{"formula": "amorphous In-Zn-O with In:Zn = 2:1", "case": "O atom (bonded to 3 In and 1 Zn; 3.70 Å from the defect) at interstitial H (charge +1; as a hydroxyl; nearest metals Zn at 2.4 Å, In at 2.5 Å, In at 2.6 Å, In at 2.7 Å and Zn at 2.8 Å)", "xc": "r2SCAN meta-GGA", "remark": "such values missed their lab check; a learned potential made the glass", "oxygen-17 quadrupolar coupling C_Q [MHz]": -2.16, "asymmetry parameter of the nuclear quadrupole interaction": 0.75}
{"formula": "amorphous In-Ga-O with In:Ga = 1:5", "case": "O atom (bonded to 3 Ga; 3.06 Å from the defect) (the lower in coupling of 2 such) at an O vacancy (charge 0; the missing O was bonded to 1 In and 2 Ga; nearest metals In at 1.8 Å, Ga at 1.8 Å, Ga at 3.0 Å, Ga at 3.1 Å and Ga at 3.5 Å)", "xc": "LAK on r2SCAN geometries", "remark": "such values missed their lab check; a learned potential made the glass", "oxygen-17 quadrupolar coupling C_Q [MHz]": 4.10}
{"formula": "amorphous In-Ga-O with In:Ga = 1:2", "case": "O atom (bonded to 2 In and 2 Ga; 3.02 Å from the defect) at an O vacancy (charge +2; the missing O was bonded to 1 In and 2 Ga; nearest metals Ga at 1.8 Å, In at 2.1 Å, Ga at 2.6 Å, Ga at 3.2 Å and In at 3.3 Å)", "xc": "HSE06 on r2SCAN geometries", "remark": "such values missed their lab check; a learned potential made the glass; includes a lasting rearrangement of the glass; the sign means little, as η is near 1", "oxygen-17 quadrupolar coupling C_Q [MHz]": -1.66}
{"formula": "amorphous phase of In-Ga-Zn-O with 2:1:3 cation stoichiometry", "case": "O atom (bonded to 2 In and 1 Zn; 2.67 Å from the defect) at interstitial H (charge +1; as a hydroxyl; nearest metals Zn at 2.4 Å, In at 2.5 Å, Zn at 2.7 Å, In at 2.7 Å and Ga at 3.0 Å)", "xc": "HSE06 on r2SCAN geometries", "remark": "such values missed their lab check; a learned potential made the glass; includes a lasting rearrangement of the glass", "oxygen-17 quadrupolar coupling C_Q [MHz]": 5.17}
{"formula": "amorphous In-Ga-O with In:Ga = 2:1", "case": "O atom (bonded to 1 In and 2 Ga at 1.85 to 2.18 Å), sample 8, generated by quenching, no defect introduced", "xc": "r2SCAN with semicore states", "remark": "such values missed their lab check; a learned potential made the glass", "oxygen-17 quadrupolar coupling C_Q [MHz]": 6.93}
{"formula": "amorphous Ga-Zn oxide (Ga:Zn = 5:1)", "case": "O atom (bonded to 2 Ga and 1 Zn; 3.25 Å from the defect) at interstitial H (charge -1; as a hydroxyl; nearest metals Ga at 2.3 Å, Ga at 2.4 Å, Ga at 2.4 Å, Zn at 2.7 Å and Ga at 3.1 Å)", "xc": "LAK on r2SCAN geometries", "remark": "such values missed their lab check; a learned potential made the glass; metals trap two of the electrons; includes a lasting rearrangement of the glass", "oxygen-17 quadrupolar coupling C_Q [MHz]": 5.10}
{"formula": "amorphous Ga-Zn-O with Ga:Zn = 2:1", "case": "O atom (bonded to 3 Ga; 2.92 Å from the defect) at an O vacancy holding one H (charge +1; as H on metal; the missing O was bonded to 2 Ga and 1 Zn; nearest metals Ga at 1.8 Å, Zn at 2.1 Å, Ga at 2.7 Å, Ga at 3.6 Å and Ga at 3.6 Å)", "xc": "LAK on r2SCAN geometries", "remark": "such values missed their lab check; a learned potential made the glass", "oxygen-17 quadrupolar coupling C_Q [MHz]": 5.59}